Formula; Symmetry; Case; Theory; Result; experimental value
rutile SnO2; P4_2/mnm, tetragonal; -; HSE06@PBE; calculated band-gap energy 2.3 eV; band gap = 3.6 eV (tetragonal)
TaNb2W3C5; Cm; -; PET-OMAD-S (machine-learned potential); bulk elastic modulus 309 GPa; -
Ru2Co3Si5 (110); P4/mmm, tetragonal; 8.1 Å thick layer; GGA-PBEsol; workfunction 4.8 eV; -
Bi2SeSI2; Pmc2_1, orthorhombic; -; GLLB-SC; hole effective mass (harmonic mean over directions) 1.619 m₀; -